Computed values

compound; space group; case; method; remark; result; lab value
trigonal NbZrB2S; P3m1, #156; -; DFT-r2SCAN; -; "theoretical density 6.34 g/cm^3; cohesive energy 6.59 eV per atom; DOS at E_F 0.356 per eV per atom"; -
TiNiSi-type CoMnGe; -; -; DFT-r2SCAN; -; "theoretical density 7.96 g/cm^3; cohesive energy 4.17 eV per atom; DOS at E_F 0.161 per eV per atom"; -
Nd2SnS4; I-42d; (100) surface; DFT-r2SCAN; -; E_surf 0.4 J/m2; -
monoclinic Si2TeS3; C2, #5; -; DFT-r2SCAN; -; ΔE_f -0.5 eV per atom; -
trigonal Rb3C6F2; P-3m1, #164; -; DFT-r2SCAN; -; "shear modulus μ 43 GPa; elastic modulus 106 GPa"; -
tetragonal ZrHfN2; P4/mmm, #123; wavelength: 633, thickness: 10; DFT-r2SCAN; -; reflectance difference between polarizations at 633 nm 0 points; -
rhombohedral Ir3Y2Si; R-3m, #166; -; r2SCAN+rVV10; -; K_0 193 GPa; -
ScGe3; Cmcm; -; r2SCAN, from the Fermi surface; -; average unscreened plasma frequency 5.31 eV; -
tetragonal Ga2BeO4; I-42d, #122; temperature: 300; DFT-r2SCAN; -; "lattice contribution to the c-axis thermal conductivity at room temperature from Boltzmann transport theory at the r2SCAN level 25.59 W m-1 K-1; κ_lat/α_linear (r2SCAN, 300 K) 9.36 MW/m"; -
monoclinic Ag2GeTe3; Cc, #9; -; DFT-r2SCAN; -; "theoretical density 5.94 g/cm^3; cohesive energy 2.83 eV per atom"; -
orthorhombic Pd2Mn; Immm, #71; -; DFT-r2SCAN; -; "maximum magnetic moment on an individual atom 4.12 μ_B; saturation magnetisation μ_0M_s 0.00 T; abs((N_↑ − N_↓)/(N_↑ + N_↓)) at E_F 0.00 %; ferromagnetic stabilization energy relative to the lowest competing magnetic order -122 meV per magnetic atom"; Pd2Mn (orthorhombic, Pnma): ordered moment = 4 μB (powder, for Mn, sample with 32 at% Mn, neutron diffraction)
hexagonal AlBeAsTe; P63mc, #186; bands: hse06, direction: fastest, kelvin: 300, field: 100, length: 50; ensemble Monte Carlo (on r2SCAN's valleys corrected by HSE06); -; Monte Carlo electron mobility along the field 350 cm²/(V s); -
CsCuPTeSe2; P21/c; -; DFT-r2SCAN; -; "shear modulus μ 9 GPa; elastic modulus 22 GPa"; -
orthorhombic SnTi2O6; Pbcn, #60; -; DD-r2SCANH with spin-orbit coupling; -; DD-r²SCANH direct–fundamental gap difference E_g,dir − E_g 0.17 eV; -
hexagonal WSc2B6(10-11) surface; P6/mmm, #191; -; DFT-r2SCAN; -; E_surf 3.0 J/m2; -
Rh2Si; Pnma; (001) surface; DFT-r2SCAN; -; E_surf 2.2 J/m2; -
ZnB4Se3; P-43m; (221) surface; DFT-r2SCAN; may be polar; E_surf 0.3 J/m2; -
orthorhombic Pd3Mg3LiGeSb2; Imm2, #44; -; r2SCAN+rVV10; -; cell volume per atom 18 Å3/atom; -
monoclinic BeMnB3(1 1 0) surface; P2/m, #10; -; DFT-r2SCAN; -; workfunction 4.9 eV; -
cubic AlNiSi; F-43m, #216; -; DFT-PBEsol; -; "logarithmically averaged phonon energy ħω_log 26.6 meV; λ_L (clean limit) 31 nm; clean-limit coherence length 7596 nm; electron–phonon coupling constant times mean square phonon energy 350 meV²"; -
CaHfGe2S6; R3; -; DFT-r2SCAN; -; magnetic moment 0.0 μB/atom; -
Pb6Lu2O9; Cccm; -; DFT-HSE06; -; theoretical bandgap 2.7 eV; -
tetragonal AlGaAg2Se4; I-4, #82; -; DFT-r2SCAN; -; cell volume per atom 25 Å3/atom; -
monoclinic WSn3O6(0 1 2) surface; P21/m, #11; -; DFT-r2SCAN; -; E_surf 0.3 J/m2; -